* orthorhombic S₃SeSn₂ (Ima2, #46), Hᵢ⁰, 24-site supercell, all Δμ = 0 relative to the elemental phases: GGA-PBE defect formation enthalpy ΔH_f 0.4 eV
* Ga6P5As (P3m1), neutral As-on-Ga antisite (site 2 of 6), 36-atom cell, from the pure elements: GGA-PBEsol defect formation enthalpy ΔH_f 2.3 eV
* rhombohedral Al₂AsP (R3m, #160), V(P)⁰, biaxially strained by +1.2% in the (0001) plane ({111} in cubic notation), cell of 28 atoms, elemental reference states: GGA-PBEsol defect formation enthalpy ΔH_f 4.2 eV
* In4NPAs2 (R3m), neutral P vacancy, 32-atom cell, from the pure elements: MACE-MPA-0 (machine-learned potential) defect formation enthalpy ΔH_f 1.6 eV
* monoclinic InO₇ScSi₂ (C2, #5), V(O)⁰ (site 3 of 4), 33-site supercell, all Δμ = 0 relative to the elemental phases: MACE-MPA-0 (machine-learned potential) defect formation enthalpy ΔH_f 5.6 eV
* trigonal As₅In₆P (P3m1, #156), V(As)⁰ (site 2 of 5), 36-site supercell, all Δμ = 0 relative to the elemental phases: r²SCAN defect formation enthalpy ΔH_f 2.9 eV
* monoclinic Y2O3 (C2/m), neutral O vacancy (site 3 of 5), 30-atom cell, O-rich: MACE-MPA-0 (machine-learned potential) defect formation enthalpy ΔH_f 6.5 eV
* NbPO5 (P4/nmm), neutral P vacancy, 28-atom cell, from the pure elements: MACE-MPA-0 (machine-learned potential) defect formation enthalpy ΔH_f 14.7 eV
* tetragonal Ge₂N₄Si (I-42d, #122), V(Si)⁰, 28-site supercell, all Δμ = 0 relative to the elemental phases: PET-OMat-S (machine-learned potential) defect formation enthalpy ΔH_f 10.1 eV
* orthorhombic Ge₃O₈Si (Immm, #71), V(Ge)⁰ (site 2 of 2), 36-site supercell, all Δμ = 0 relative to the elemental phases: MACE-MPA-0 (machine-learned potential) defect formation enthalpy ΔH_f 10.6 eV
* trigonal AgAu₃In (P3m1, #156), V(Au)⁰ (next to 3 Ag, 6 Au and 2 In), 30-site supercell, all Δμ = 0 relative to the elemental phases: GGA-PBEsol (remark: doubtful) defect formation enthalpy ΔH_f 0.3 eV
* orthorhombic Hf₂MgZr (Pmm2, #25), V(Hf)⁰ (site 3 of 4), 24-site supercell, all Δμ = 0 relative to the elemental phases: SevenNet-l3i5 (machine-learned potential) defect formation enthalpy ΔH_f 1.9 eV
* trigonal C₂SiSn (P3m1, #156), Sn(Si)⁰ (site 3 of 3), 36-site supercell, all Δμ = 0 relative to the elemental phases: PET-OMat-S (machine-learned potential) defect formation enthalpy ΔH_f 1.4 eV
* rhombohedral C₄Si (R-3m, #166), V(C)⁰ (site 4 of 4), supercell of 70 atoms, under carbon-rich conditions: GGA-PBE (remark: doubtful: it includes the strain energy of another functional's geometry) defect formation enthalpy ΔH_f 4.0 eV
* orthorhombic Mg₂O₄Pt (Imma, #74), V(Mg)⁰ (4-fold site), 28-site supercell, all Δμ = 0 relative to the elemental phases: LDA (remark: doubtful) defect formation enthalpy ΔH_f 7.5 eV
* Ti5CN4 (C2/m), neutral Ti vacancy (next to 6 N), 30-atom cell, from the pure elements: LDA defect formation enthalpy ΔH_f 4.4 eV
* cubic potassium trichlorocadmate (KCdCl₃) (Pm-3m, #221), V(Cl)⁰, 40-site supercell, all Δμ = 0 relative to the elemental phases: GGA-PBE (remark: doubtful) defect formation enthalpy ΔH_f 2.1 eV
* tetragonal AsSiTa (P4/nmm, #129), V(Ta)⁰, 24-site supercell, all Δμ = 0 relative to the elemental phases: GGA-PBE defect formation enthalpy ΔH_f 3.1 eV
* tetragonal Pb₂Rh (I4/mcm, #140), Oᵢ⁰, supercell of 24 atoms, under rhodium-rich conditions: GGA-PBE defect formation enthalpy ΔH_f -0.7 eV
* MgGeCS (Pmm2), neutral S-on-Ge antisite, 32-atom cell, from the pure elements: PET-OMat-S (machine-learned potential) defect formation enthalpy ΔH_f 1.8 eV
* monoclinic GeSi₉ (Cm, #8), V(Si)⁰ (site 8 of 9), supercell of 30 atoms, under germanium-rich conditions: SevenNet-0 (machine-learned potential) defect formation enthalpy ΔH_f 2.2 eV
* hexagonal NbS₂Se₂W (P-6m2, #187), W(Nb)⁰, 24-site supercell, all Δμ = 0 relative to the elemental phases: GGA-PBEsol (remark: doubtful: it includes the strain energy of another functional's geometry) defect formation enthalpy ΔH_f 0.6 eV
* cubic F₆K₂MgZn (Fm-3m, #225), Mg(K)⁰, 30-site supercell, all Δμ = 0 relative to the elemental phases: GGA-PBE defect formation enthalpy ΔH_f 2.4 eV
* monoclinic AlAsGaSb (Pm, #6), V(Sb)⁰ (site 2 of 2), 32-site supercell, all Δμ = 0 relative to the elemental phases: WC (remark: doubtful: it includes the strain energy of another functional's geometry) defect formation enthalpy ΔH_f 1.6 eV
* HfPtSi (Pnma), neutral Hf vacancy, 24-atom cell, from the pure elements: GGA-PBEsol defect formation enthalpy ΔH_f 3.7 eV
* trigonal Ga₃InSe₄ (P3m1, #156), Seᵢ⁰, 32-site supercell, all Δμ = 0 relative to the elemental phases: LDA defect formation enthalpy ΔH_f 0.6 eV
* cubic B₆Co₂₁Mn₂ (Fm-3m, #225), V(Co)⁰ (12-fold site), 29-site supercell, all Δμ = 0 relative to the elemental phases: PET-OMat-S (machine-learned potential) defect formation enthalpy ΔH_f 1.0 eV
* rhombohedral GaInNSb (R3m, #160), Ga(In)⁰, 28-site supercell, all Δμ = 0 relative to the elemental phases: MACE-MPA-0 (machine-learned potential) defect formation enthalpy ΔH_f 0.0 eV
* rock-salt vanadium(IV) carbide, Nᵢ⁰, supercell of 32 atoms, under vanadium-rich conditions: rev-vdW-DF2 (remark: doubtful: it includes the strain energy of another functional's geometry) defect formation enthalpy ΔH_f 4.6 eV
* Na6SbBi (P-6m2), neutral O interstitial, 24-atom cell, from the pure elements: MACE-MPA-0 (machine-learned potential) defect formation enthalpy ΔH_f -2.6 eV
* rhombohedral Al₄AsP₃ (R3m, #160), Asᵢ⁰, 48-site supercell, all Δμ = 0 relative to the elemental phases: LDA (remark: doubtful: it includes the strain energy of another functional's geometry) defect formation enthalpy ΔH_f 3.2 eV
* platinum (Pt), Ptᵢ⁰, 27-site supercell, all Δμ = 0 relative to the elemental phases: PET-OMat-S (machine-learned potential) defect formation enthalpy ΔH_f 6.9 eV